Computed values

[HSE06] 4H-silicon carbide, Si–Ti defect pair (Si_C–Ti_Si), 4H polytype, charge -1, spin 1/2, on the quasi-cubic site of C and the quasi-cubic site of Si, about Cs symmetry, nucleus: Ti with 4 C at 1.98 to 2.36 Å and 3 Si at 2.35 to 2.64 Å, part of the defect and with the most spin: net spin on the atom (in its Voronoi cell) = 0.650 electrons, net s spin on the atom (in its PAW sphere) = 0.006 electrons, net p spin on the atom (in its PAW sphere) = 0.007 electrons, net d spin on the atom (in its PAW sphere) = 0.587 electrons
[HISS] V_O near the a-La2O3/a-HfO2 interface, 2.2 Å from interface 2 in a-HfO2, coordinated by 4 Hf (remark: one site in one model; a metastable level in HSE06; the glass itself may hold the carrier; the same calculation in HSE06 missed its lab check): transition level above valence band of amorphous La2O3 (0/-1) = 4.63 eV, transition level above valence band of amorphous La2O3 (-1/-2) = 4.65 eV
[HSE06] free-standing 1T-ZrS2 monolayer with Si at the S site (remark: depends on the cell's size; a lower bound, as the guest's own compounds aren't counted; not checked against measurements): formation energy when neutral (Zr-rich, with Si from diamond-structure Si) = 2.12 eV, formation energy when neutral (S-rich, with Si from diamond-structure Si) = 4.77 eV
[binary-encounter-Bethe (BEB) theory on G0W0 levels//ωB97X-D3(BJ)] gaseous CoMe(CO)4, name: tetracarbonyl(methyl)cobalt (remark: not checked against measurements): total electron-impact ionization cross section at 70 eV = 18.2 Å², total electron-impact ionization cross section at 100 eV = 18.8 Å², total electron-impact ionization cross section at 200 eV = 16.4 Å², total electron-impact ionization cross section at 500 eV = 10.6 Å², total electron-impact ionization cross section at 1000 eV = 6.65 Å²
[rev-vdW-DF2] bare AlN(10-10), ordered monolayer of the amine C18H39N (R-NH2 → RNH2*, R = octadecyl), 2.59 molecules per nm², 2 per cell (remark: this kind of calculation missed its lab check; such tilts were far too large; protons moved, so the layer isn't quite the equation's product): mean tilt of the tails from the surface normal = 62 degrees
[r²SCAN] zirconium in P6_3/mmc, vacancy-mediated Zn diffusion, on the Zr sublattice, in a pair with one Zr vacancy: magnetic moment of Zn (in the lowest state) = 0.01 μB, relaxation volume (in the lowest state) = -19.9 Å³, shortest Zn-Zr distance (in the lowest state) = 3.06 Å
[LAK on r²SCAN geometries] a-InZnO (In:Zn = 1:5), Zn atom (bonded to 4 O; to 5 O without the defect; 2.38 Å from the defect) at an O vacancy holding one H (charge +1; as H on metal; the missing O was bonded to 1 In and 3 Zn; nearest metals Zn at 2.1 Å, Zn at 2.2 Å, Zn at 2.4 Å, In at 2.4 Å and Zn at 3.1 Å) (remark: such values missed their lab check; a learned potential made the glass): quadrupole coupling C_Q of ⁶⁷Zn = 35.1 MHz
[r²SCAN+rVV10] AlN with dual cation substitution by Ca (8.33%) and Zr (8.33%) in the layered-hexagonal (h-BN-type) phase, layers held planar, pinned to the wurtzite polymorph's (0001) surface mesh, biaxial in-plane strain of +3%, cation disorder from a single Al40Ca4Zr4N48 SQS: mean Bader charge of Al = 2.51 e, mean Bader charge of Ca = 1.37 e, mean Bader charge of Zr = 2.31 e, mean Bader charge of N = -2.40 e
[binary-encounter-Bethe (BEB) theory on Hartree-Fock orbitals with an ωB97M-V threshold] gaseous SeH(SiH3), name: hydrido(silyl)selenium (remark: this method missed its lab check): peak total electron-impact ionization cross section = 9.02 Å²
[HSE06 on r²SCAN geometries] amorphous indium gallium zinc oxide with an atomic ratio of In:Ga:Zn = 2:1:2, In atom (bonded to 6 O; to 5 O without the defect; 2.68 Å from the defect) at interstitial H (charge +1; as a hydroxyl; nearest metals Ga at 2.5 Å, Ga at 2.5 Å, Zn at 2.6 Å, In at 2.7 Å and In at 2.7 Å) (remark: such values missed their lab check, which had only other elements; a learned potential made the glass; includes a lasting rearrangement of the glass): quadrupole coupling C_Q of ¹¹⁵In = 188 MHz
[r²SCAN] O substituting for N at the Σ13 (510)[001] symmetric tilt grain boundary in rock-salt TiN, substituting on the most compressed N site, one solute atom per 0.91 nm² (remark: not checked against measurements): segregation energy from a substitutional site in bulk TiN (negative if bound) = 0.07 eV
[harmonic transition-state theory on rev-vdW-DF2] the reaction IrCp(CO)2* → IrCp(CO)* + CO* on Ir(111) precovered with 5.6 NH per nm², 1.61 nm² cell (remark: this method missed its lab check on clean surfaces' barriers; the layer rearranges into a lower form than its reference; the layer has a lower arrangement that the search missed; counts from the reactant's rearranged layer; the top may be too high, as its layer is in a higher form than the reactant's; the search may have missed a lower arrangement of the layer; may be too fast, as any rise to the separated fragments isn't counted): log10 of the forward rate constant in s⁻¹ (200 °C) = 6.1, log10 of the forward rate constant in s⁻¹ (300 °C) = 7.2, log10 of the forward rate constant in s⁻¹ (400 °C) = 8.0
[r²SCAN ΔSCF on r²SCAN+rVV10 geometries] fluorinated m-HfO2(-111) at a coverage of 18.3 F atoms nm⁻², C atom (bonded to 4 C) of intact adsorbed dicobalt hexacarbonyl tert-butylacetylene, at a coverage of 0.76/nm² (remark: its lab check passed, but had no case like this; the surface is metastable, as it has a lower form; a bond of the surface opens; less sure, as electrons probably drifted into a level that the hole pulls down): core-level C 1s binding energy (from the vacuum level of the adsorbate-free surface, calibrated to one measured line) = 291.33 eV
[DD-RSH-CAM] gallium antimonide, vanadium-for-Ga substitution: distance from the V atom to its nearest neighbour, Sb (charge 0) = 2.67 Å, displacement of the V atom from the lattice site (charge 0) = 0.16 Å, distance from the V atom to its nearest neighbour, Sb (charge -1) = 2.69 Å, displacement of the V atom from the lattice site (charge -1) = 0.12 Å
[ωB97M-V//ωB97X-D3(BJ)] Mn(CF3)(CO)4⁻ + CO channel of dissociative attachment to Mn(CF3)(CO)5 in the gas phase (remark: not checked against measurements): thermochemical threshold energy at 0 K = -0.90 eV
[harmonic transition-state theory on RPBE//rev-vdW-DF2] Al(CH3)2Cl* → Al(CH3)Cl* + CH3* on F-precovered, Al-terminated Al3Ta(110) (15.1 F/nm²), 1.4 nm² surface supercell (remark: the surface itself rearranges; the layer rearranges into a lower form than its reference; the layer has a lower arrangement that the search missed; the saddle has no imaginary mode on a rigid slab; counts from the reactant's rearranged layer; the search may have missed a lower arrangement of the layer; may include a further rebuilding of the surface; may be too fast, as any rise to the separated fragments isn't counted): log10 of the forward rate constant in s⁻¹ (200 °C) = -13.4, log10 of the forward rate constant in s⁻¹ (300 °C) = -9.1, log10 of the forward rate constant in s⁻¹ (400 °C) = -6.1